{"compound": "bare Cu(100)", "system": "ordered monolayer of the carboxylic acid C9H18O2 (R-COOH → RCOO* + ½ H2, R = octyl)", "method": "rev-vdW-DF2", "remark": "this kind of calculation missed its lab check", "packing density with the lowest energy per molecule among 3.94, 4.51 and 5.26 [molecules/nm²]": 4.51}
{"compound": "BaTiSe3", "space_group": "P63/mmc", "system": "r2SCAN structure", "method": "r²SCAN + spin-orbit coupling", "remark": "without dispersion, so weakly bound layers or chains may lie too far apart", "product of bulk resistivity and electron mean free path for current along a, with constant mean free path [×10⁻¹⁶ Ω m²]": 169, "ρ₀λ product along c (constant mean free path approximation) [×10⁻¹⁶ Ω m²]": 63.0, "resistivity-mean free path product ρλ in the constant-λ approximation (from the orientationally averaged conductivity) [×10⁻¹⁶ Ω m²]": 108}
{"compound": "elementary step Mo(NH)I4* + H* → Mo(NH)I3* + HI* on β-Mo2N(001) with mixed Mo/N termination", "method": "r²SCAN+rVV10//rev-vdW-DF2", "remark": "this method puts whole depositions too far uphill; a pose with a barely broken bond is lower; close to its periodic image, so may depend on the cell's size; the program warned about an electronic state", "surface reaction energy ΔE, each adsorbate in its own cell [eV]": 1.15}
{"compound": "gas-phase dissociative ionization e⁻ + MoMe(CO)2 → Mo(CO)2⁺ + CH3 + 2 e⁻", "method": "r²SCAN-D4//ωB97X-D3(BJ)", "remark": "not checked against measurements", "reaction threshold energy from thermochemistry at 0 K [eV]": 9.79}
{"compound": "amorphous Ga-Zn oxide (Ga:Zn = 1:1)", "system": "O atom (bonded to 2 Ga and 1 Zn; 2.75 Å from the defect) at interstitial H (charge -1; as H on metal; nearest metals Ga at 1.6 Å, Ga at 2.2 Å, Ga at 3.0 Å, Zn at 3.1 Å and Zn at 3.3 Å)", "method": "r2SCAN meta-GGA", "remark": "such values missed their lab check; a learned potential made the glass; usually not the lowest form at this charge", "¹⁷O quadrupole coupling C_Q (eQV_zz/h) [MHz]": 5.50, "asymmetry parameter of the nuclear quadrupole interaction": 0.37}
{"compound": "Σ41 (443)[1-10] symmetric tilt grain boundary in bcc W", "method": "r²SCAN + Landauer transport", "remark": "this method missed its lab check; may not be converged", "resistance-area product [fΩ m²]": 1.73, "mean probability of electron backscattering at the interface [%]": 59.3, "Landauer conductance per unit area [×10¹⁵ S/m²]": 0.3424}
{"compound": "cubic In2O3", "system": "Mn_In, charge 0, spin 2, on the In site with 6 O at a mean 2.19 Å, about C2 symmetry, nucleus: In with 6 O at 2.10 to 2.23 Å, 3.87 Å from the atom with the most spin, mean of 2 alike", "method": "r²SCAN on HSE06 geometries", "remark": "the isotropic part lacks core polarization", "isotropic part of the ¹¹⁵In hyperfine interaction [MHz]": 9.28, "anisotropic ¹¹⁵In hyperfine interaction constant b (A∥ = a + 2b) [MHz]": 0.41}
{"compound": "O3 adsorbate on a clean TiSi2(001) substrate (C54 phase)", "system": "coverage 0.64 per nm², reacted: split into 3 × O (on Si and Ti), 2 O-O bonds opened", "method": "r²SCAN+rVV10", "remark": "may include a relaxation of the slab itself; the thin slab distorts; the surface is metastable, as it has a lower form", "net Bader charge on the adsorbate's original atoms [e]": -4.60, "Φ(with adsorbate) − Φ(without adsorbate) [eV]": 0.45}
{"compound": "N1 V2", "space_group": "P-31m, no. 162", "system": "interstitial H (H_i) diffusion, along [001], the slowest diffusion direction, tunneling neglected", "method": "RPBE + harmonic transition-state theory on rescaled r²SCAN geometries and vibrations", "remark": "not checked against measurements; reaching this path from the most stable site may cost more", "log10 diffusivity (m²/s, T = 100 °C)": -23.0, "log10 diffusivity (m²/s, T = 400 °C)": -15.3, "log10 diffusivity (m²/s, T = 800 °C)": -11.8, "diffusion activation energy Q (from the slope of the Arrhenius plot at 400 °C) [eV]": 1.26, "log₁₀ of the diffusivity prefactor in m²/s at 400 °C": -5.9}
{"compound": "N2 O1 Si2", "space_group": "Cmc2_1, no. 36", "system": "B_Si, charge -1, C1 symmetry, local vibrational mode: the 2nd highest of 3, mostly of atoms other than the defect's B, in a phonon gap", "method": "RPBE at r²SCAN's lattice", "remark": "its lab check passed, but had no case like this", "harmonic wavenumber [cm-1]": 836}
{"compound": "Sn_4/ML-WSe2 (ML = monolayer)", "system": "most stable cluster geometry obtained, surface reaction not included", "method": "r²SCAN+rVV10", "remark": "this method missed its lab check; the flat form isn't level", "cluster binding energy per atom vs. separated adatoms on the surface (positive = bound) [eV]": 1.51, "binding energy of one atom to the rest of the adsorbed cluster, relative to an isolated adatom (positive if bound) [eV]": 2.49, "binding energy per atom relative to free atoms (positive = bound) [eV]": 2.49, "fragmentation energy, N → 2 + 2 atoms, both fragments adsorbed [eV]": 2.76}
{"compound": "a-SiO2 with a free-OH surface coverage of 1.4 groups/nm²", "system": "etch step (*O)2SiF2 + HF(g) + HF(g) → (*O)SiF3 + *OH + HF(g) (HF breaking the Si-O back bond, with a second HF as the proton's relay; once the site has reacted with 1 HF), at the silicon atom that originally has 1.58 and 1.58 Å Si-F bonds and 1.59 and 1.60 Å Si-O bonds, losing the 1.60 Å bond, 1.45 nm² per cell", "method": "r²SCAN+rVV10", "remark": "one patch of a glass that a learned potential made; one site of one small amorphous model; the surface is metastable, as it has a lower form", "Si-F distance at the transition state (a bond that the reaction forms) [Å]": 1.89, "F-H distance at the transition state (a bond that the reaction forms) [Å]": 1.15, "O-H distance at the transition state (a bond that the reaction forms) [Å]": 1.23, "F-H distance at the transition state (a bond that the reaction breaks, shorter of two) [Å]": 1.12, "F-H distance at the transition state (a bond that the reaction breaks, longer of two) [Å]": 1.14, "silicon–oxygen separation in the transition state for the bond that breaks [angstrom]": 1.71}
{"compound": "gas-phase reaction Ru(EtCp)Et(CO)2 → Ru(EtCp)H(CO)2 + C2H4", "method": "ωB97M-V//PBE0-D3(BJ)", "remark": "not checked against measurements", "one-step enthalpy of the transition state relative to the reactants at 298 K [kJ mol⁻¹]": 197.0, "Gibbs free energy of activation at 298 K and 1 bar (one step) [kJ mol⁻¹]": 196, "Gibbs free energy of activation at 500 K and 1 bar (one step) [kJ mol⁻¹]": 196, "Gibbs free energy of activation at 700 K and 1 bar (one step) [kJ mol⁻¹]": 195}
{"compound": "CaMgSi2O6 glass", "system": "reaction Ca-O + H2O → Ca-OH + H-O of one molecule with one Ca-O bond, at one 2.45 Å bond picked for a low transition state and for a low product, with the attacked Ca bonded to 5 O, and the leaving O to 1 Si, 1 Mg and 1 Ca at angles of 98° and 137° to the bond, in the product", "method": "r²SCAN+rVV10", "remark": "a learned potential made the glass; other bonds change too", "Bader atomic charge Q of the attacked calcium centre [e]": 1.62, "Bader charge of the leaving oxygen [e]": -1.52, "Bader charge of the oxygen from the molecule [e]": -1.44, "Bader charge on the transferred H atom [e]": 0.68}
{"compound": "monoclinic HfO2(010) between W(110) electrodes", "system": "W atom (bonded to 2 O at 2.21 to 2.23 Å, 7 W at 2.74 to 3.35 Å and 1 Hf at 3.61 Å; in the electrode's outer plane) in a stack", "method": "LAK ΔSCF on r²SCAN geometries", "remark": "atoms' shifts narrowly missed their lab check; one small model of the interface", "W 4f7/2 binding energy relative to the Fermi level, calibrated to one measured line [eV]": 31.59, "W 4f chemical shift from the mean binding energy in the electrode interior [eV]": 0.52}
{"compound": "wurtzite GaN", "space_group": "P63mc", "system": "Mn on Ga's site, charge -1, 5 unpaired electrons, no free-carrier scattering, averaged over directions", "method": "PBEsol (partly with r²SCAN force constants) + T-matrix and Boltzmann transport", "remark": "the same calculation in r2SCAN missed its lab check on dopants that give free carriers; the defect's scattering is probably a little low; leaves out scattering by the defect's spin or reorientation", "threshold defect concentration (10% decrease in lattice thermal conductivity κ_lat, 300 K) [per cm³]": 2.1e+19, "threshold defect concentration (50% decrease in lattice thermal conductivity κ_lat, 300 K) [per cm³]": 3.1e+20}
{"compound": "P2O5-SiO2 glass with an atomic ratio Si:P of 8:1 (model composition Si32P4O74)", "system": "reaction P-O + HCl → P-Cl + H-O of one molecule with one P-O bond, local environment of one typical 1.57 Å bond: 4 O around the attacked P, 1 P and 1 Si around the departing O, with a 122° bond angle at the latter", "method": "rev-vdW-DF2 on r²SCAN+rVV10 geometries", "remark": "not checked against measurements; the glass is a bond-switching model", "energy of the pre-reaction complex relative to the gas-phase molecule and the bare glass [eV]": -0.44}
{"compound": "loss of Cl⁻ from LuCl3 on gas-phase electron attachment to leave neutral LuCl2", "method": "PBE0-D3(BJ)//ωB97X-D3(BJ)", "remark": "not checked against measurements", "reaction threshold energy from thermochemistry at 0 K [eV]": 1.58}
{"compound": "h-BN", "space_group": "P6_3/mmc, no. 194", "system": "As_B, dopant-favourable growth limit, (Δμ_As, Δμ_B) = (0, -1.77) eV with respect to the elements", "method": "r²SCAN+rVV10 with HSE06 band edges", "remark": "not converged with the cell's size; not checked against measurements", "defect formation energy of the +1 charge state for E_F at the valence band edge [eV]": 2.51, "defect formation energy of the 0 charge state for E_F at the valence band edge [eV]": 3.37, "defect formation energy of the -1 charge state for E_F at the valence band edge [eV]": 8.79, "defect formation energy of the -2 charge state for E_F at the valence band edge [eV]": 13.61, "formation energy with the Fermi level at midgap [eV]": 3.37}
{"compound": "Ir", "space_group": "Fm-3m, no. 225", "method": "r2SCAN meta-GGA", "remark": "not checked against measurements", "ballistic conductance per cross-sectional area of the bulk crystal for [001] transport at 300 K [×10¹⁵ S/m²]": 2.02}
{"compound": "AlH(CH3)Br adsorbed on Al-terminated γ-TiAl(110)", "method": "rev-vdW-DF2", "remark": "some starts fell apart, so it may be short-lived", "ΔZPE of adsorption [eV]": 0.03, "adsorbate net charge from Bader charge analysis [e]": -1.01, "adsorption-induced work function shift Δφ for a surface area of 1.37 nm² per adsorbate [eV]": 0.29, "ω_max of the adsorbate (harmonic) [cm-1]": 3005}
{"compound": "Cu2O(100) with 5.6 bridging OH/nm² (model of native copper oxide)", "system": "reaction O-H* + Mo(NMe2)4 → O-Mo(NMe2)3* + HNMe2 (Mo(NMe2)4 = tetrakis(dimethylamido)molybdenum), surface cell area 1.43 nm²", "method": "optB88-vdW//r²SCAN+rVV10", "remark": "r2SCAN+rVV10 missed its lab check on barriers", "energy barrier with respect to the adsorbed state [eV]": 0.37, "E_TS relative to the separated reactants [eV]": -0.79}
{"compound": "Se-substitutional Ge in freestanding ML 1T-PtSe2", "method": "r²SCAN+rVV10", "remark": "such values missed their lab check", "trap level E_t − E_v (1+/0) [eV]": -0.07, "trap depth E_c − E_t (1+/0) [eV]": 1.64, "(+1/0) charge transition level relative to the vacuum level [eV]": -6.02, "trap level E_t − E_v (0/1-) [eV]": 1.28, "trap depth E_c − E_t (0/1-) [eV]": 0.30, "(0/-1) charge transition level relative to the vacuum level [eV]": -4.67}
{"compound": "GeH4 on fluorinated monoclinic HfO2(001) with F_br at 7.6 nm⁻²", "system": "undissociated, 0.95 molecules/nm²", "method": "HSE06-D3//r²SCAN+rVV10", "remark": "not checked against measurements; one of several forms of this termination; the surface is metastable, as it has a lower form", "electronic adsorption energy ΔE_ads, exothermic negative [eV]": -0.50}
{"compound": "molybdenum thermal ALD on Mo(321) with Mo((CH3)3CN)2(N(CH3)2)2 in the first half-cycle and HCOOH in the second", "system": "doses: 10 Pa for 2 s then 100 Pa for 10 s, with 5 s purges", "method": "a mean-field microkinetic model on RPBE//rev-vdW-DF2 (worse than guessing on published processes)", "remark": "this model missed its lab check; every site acts as a step edge in the model; the model has no sink for the precursor's carbon, so any that stays limits growth; saturation is unsure, as dense layers rebuild the surface; no growth of Mo, with solid Mo2C favoured; that may be false, as this functional puts deposition too far uphill", "net Mo GPC at 100 °C [atoms/nm²]": 0.00}
{"compound": "SiI3CH2CHCH2 adsorbed on Si-terminated MnP-type RhSi(011) (axes b < a < c)", "method": "RPBE//rev-vdW-DF2", "remark": "the same calculation in rev-vdW-DF2 missed its lab check", "adsorbate binding energy (negative = attractive) [eV]": -0.01, "formation energy w.r.t. CH4(g) + SiH4(g) + HI(g) + H2(g) [eV]": 1.47}
{"compound": "Ni3Si", "space_group": "Pm-3m", "system": "interstitial N, under 1 bar of N2, if no compound forms", "method": "r²SCAN+rVV10 on rescaled r²SCAN geometries", "remark": "not checked against measurements", "base-10 logarithm of the solid solubility of nitrogen at 100 °C in atoms per matrix atom": -31.2, "base-10 logarithm of the solid solubility of nitrogen at 400 °C in atoms per matrix atom": -19.7, "base-10 logarithm of the solid solubility of nitrogen at 800 °C in atoms per matrix atom": -14.3}
{"compound": "Al", "space_group": "Fm-3m, no. 225", "system": "under [111] uniaxial compressive stress", "method": "r2SCAN meta-GGA", "remark": "past the first instability in r2SCAN", "[1-10] lateral strain at a longitudinal compressive strain of 14% [%]": 7.6, "[1-10] lateral strain at a longitudinal compressive strain of 15% [%]": 8.8, "[1-10] lateral strain at a longitudinal compressive strain of 16% [%]": 10.2}
{"compound": "W2Br8S2 crystal", "system": "molecular crystal, space group P21/c, Z = 2 in the primitive cell", "method": "rev-vdW-DF2", "d_avg(W–S) [angstrom]": 2.103, "d_avg(W–Br) [angstrom]": 2.602, "shortest intermolecular S···S distance [angstrom]": 3.50, "smallest intermolecular Br–S separation [angstrom]": 3.57, "shortest intermolecular Br···Br distance [angstrom]": 3.65, "smallest intermolecular W–Br separation [angstrom]": 4.37}
{"compound": "the aqueous equilibrium [Zn(HO2)(H2O)5]⁺ ⇌ [Zn(HO2)(OH)(H2O)3] + H2O + H⁺", "system": "ligand, in any protonation state: peroxide", "method": "ωB97M-V/C-PCM//B3LYP-D4 with no outer waters and a literature proton hydration energy", "remark": "the same calculation in ωB97M-V/SMD missed its lab check", "pK_a at 25 °C": 7.7}
{"compound": "neon–thallium neutral-atom pair in isolation", "system": "lowest state found, head-on (180° c.m. scattering), c.m. energies", "method": "scalar-relativistic ωB97M-V", "remark": "not checked against measurements", "minimum internuclear distance at a collision energy of 300 eV [angstrom]": 0.765, "minimum internuclear distance at a collision energy of 1000 eV [angstrom]": 0.537, "minimum internuclear distance at a collision energy of 3000 eV [angstrom]": 0.3665}
{"compound": "hexagonal 2H-MoS2 (P63/mmc) with Mo sites 4.17% occupied by V (7.7×10²⁰ dopants/cm³)", "system": "layered bulk, neutral dopants in a periodic supercell, undoped r2SCAN+rVV10 lattice parameters, without SOC", "method": "LAK on r²SCAN+rVV10 geometries", "remark": "not checked against measurements", "shift of the valence band maximum on doping, referenced to the host atomic cores [eV]": 0.093, "spectral weight retained by the valence band edge [%]": 96, "vanadium character of the valence band edge [%]": 5.5, "doping-induced conduction band edge shift (aligned at the host cores) [eV]": 0.040, "spectral weight retained by the conduction band edge [%]": 98, "vanadium character of the conduction band edge [%]": 0.9}